DFT results

ordered ZnS$_{0.5}$Se$_{0.25}$Te$_{0.25}$ (Pm); DFT-LDA; hole effective mass (harmonic mean over directions): 0.294 m_e